Computed values

compound	space group	system	method	remark	result	measured
HfMoN2	P-3m1	-	DFT-PBE	-	lattice parameter a 2.962 Å; lattice parameter c 5.795 Å; crystal density 11.41 g/cm^3; average nearest-neighbor distance 2.231 Å; min. Hf–1NN distance 2.262 Å; longest Hf–X distance (X = first-shell neighbor) 2.262 Å	-
beta-Si3N4	-	-	DFT-PBE	-	lattice parameter a 7.665 Å; lattice parameter c 2.927 Å; crystal density 3.128 g/cm^3; average nearest-neighbor distance 1.745 Å; min. Si–1NN distance 1.743 Å; longest Si–X distance (X = first-shell neighbor) 1.749 Å	a = 7.595 Å (β), density 3.2 g/cm³ (ceramic, hot-pressed, >95% Si3N4)
intermetallic ZrWMo	Imma	(001) biaxial strain, ε = -0.5%	DFT-PBEsol	-	lattice parameter a 5.291 Å; cell length b 5.338 Å; lattice parameter c 7.593 Å; crystal density 11.49 g/cm^3; average nearest-neighbor distance 2.809 Å; min. Mo–1NN distance 2.646 Å	-
iron cobalt telluride (FeCoTe2)	Imm2	(001) biaxial strain, ε = -1.2%	DFT-PBEsol	-	lattice parameter a 3.887 Å; cell length b 10.08 Å; lattice parameter c 6.887 Å; crystal density 9.108 g/cm^3; average nearest-neighbor distance 2.518 Å; min. Te–1NN distance 2.565 Å	-
ordered InP0.5As0.5	P-4m2	(001) biaxial strain, ε = +1%	DFT-PBEsol	-	lattice parameter a 4.266 Å; lattice parameter c 5.903 Å; crystal density 5.188 g/cm^3; average nearest-neighbor distance 2.580 Å; min. In–1NN distance 2.566 Å; longest In–X distance (X = first-shell neighbor) 2.622 Å	-
BiFeSrPbO6	F-43m	-	DFT-PBEsol	not the ground state	lattice parameter a 8.128 Å; crystal density 8.111 g/cm^3; average nearest-neighbor distance 2.099 Å; min. Sr–1NN distance 2.879 Å; longest Sr–X distance (X = first-shell neighbor) 2.879 Å	-
ruthenium platinum nickel germanide (RuPtNi2Ge4)	Pm	-	DFT-PBEsol	-	lattice parameter a 5.369 Å; cell length b 3.547 Å; lattice parameter c 6.071 Å; crystal density 10.11 g/cm^3; average nearest-neighbor distance 2.406 Å; conventional unit cell angle β 90.34 °	-
As3Sb	Pm	-	DFT-PBEsol	-	lattice parameter a 4.157 Å; cell length b 3.922 Å; lattice parameter c 5.734 Å; crystal density 6.177 g/cm^3; average nearest-neighbor distance 2.576 Å; conventional unit cell angle β 94.97 °	-
copper manganese titanium fluoride (CuMnTi2F11)	C2/m	-	PBE+U	-	lattice parameter a 8.893 Å; cell length b 6.609 Å; lattice parameter c 7.617 Å; conventional unit cell angle β 117.0 °	-
iron nickel silicide (Fe8Ni3Si5)	Pm-3m	-	DFT-PBE	-	lattice parameter a 5.543 Å	-
intermetallic Mg2PtPb	P63/mmc	-	DFT-PBEsol	-	lattice parameter a 4.726 Å; lattice parameter c 8.427 Å; crystal density 9.185 g/cm^3; average nearest-neighbor distance 2.727 Å; min. Mg–1NN distance 2.726 Å; longest Mg–X distance (X = first-shell neighbor) 3.108 Å	-
vanadium tantalum niobium sulfide (VTa2NbS8)	Pmmm	(001) biaxial strain, ε = -3%	DFT-PBEsol	-	lattice parameter a 3.186 Å; cell length b 8.089 Å; lattice parameter c 8.472 Å; crystal density 5.797 g/cm^3; average nearest-neighbor distance 2.343 Å; min. S–1NN distance 2.271 Å	-
Mg2SiO4	Fd-3m	-	DFT-PBEsol	-	lattice parameter a 8.077 Å; crystal density 3.547 g/cm^3; average nearest-neighbor distance 1.785 Å	a = 8.085 Å (spinel), density 3.559 g/cm³ (ringwoodite (γ), single crystal)
ZnPb3	Fm-3m	-	DFT-PBE	-	lattice parameter a 7.722 Å; crystal density 9.910 g/cm^3; average nearest-neighbor distance 3.344 Å	-
ordered Sn0.25Si0.25Ge0.5	Pmm2	under 1 GPa pressure	DFT-PBE	-	lattice parameter a 4.138 Å; cell length b 4.171 Å; lattice parameter c 5.884 Å; crystal density 4.775 g/cm^3; average nearest-neighbor distance 2.506 Å; min. Ge–1NN distance 2.464 Å	-
hafnium zirconium vanadium nitride (HfZrVN3)	Imm2	(001) biaxial strain, ε = -1%	DFT-PBEsol	-	lattice parameter a 3.086 Å; cell length b 4.388 Å; lattice parameter c 9.388 Å; crystal density 9.476 g/cm^3; average nearest-neighbor distance 2.162 Å; min. N–1NN distance 2.145 Å	-